Calculated properties

Al4Ni (#12), neutral Al_Ni center, Ni-rich environment, 30 atoms per supercell
functional: PET-OMat-S (machine-learned potential)
formation energy E_f: 1.2 eV

Li2TaNbO6 (R3), neutral Nb-on-Ta antisite, 40-atom cell, from the pure elements
functional: PBE
remark: doubtful: it includes the strain energy of another functional's geometry
formation energy E_f: 0.7 eV

ordered In0.25Al0.75P (#156), neutral V_In center, 32-atom host supercell, chemical potentials taken from the elemental phases
functional: LDA
remark: doubtful: it includes the strain energy of another functional's geometry
formation energy E_f: 4.1 eV

SnHfS2Se2 (#156), neutral V_S center (next to 3 Hf), 24-atom host supercell, chemical potentials taken from the elemental phases
functional: PBE
remark: doubtful: it includes the strain energy of another functional's geometry
formation energy E_f: 4.1 eV

Al5AuW2 (#123), neutral V_Au center, 32-atom host supercell, chemical potentials taken from the elemental phases
functional: PBE
formation energy E_f: 0.9 eV

InBi2SbTe6 (#8), neutral V_Te center (site 1 of 6), 30-atom host supercell, chemical potentials taken from the elemental phases
functional: PBE+D3(BJ)
formation energy E_f: 1.5 eV

2H-tungsten disulfide, neutral V_W center, in-plane strain: +2.4% biaxial, plane: (0001), cell size: 24 atoms, μ_W at the W-rich limit
functional: MACE-MPA-0+D3(BJ) (machine-learned potential)
formation energy E_f: 4.7 eV

ordered Ta0.75Nb0.25 (#225), neutral Ta_Nb center, Nb-rich environment, 32 atoms per supercell
functional: LDA
remark: doubtful: it includes the strain energy of another functional's geometry
formation energy E_f: 0.0 eV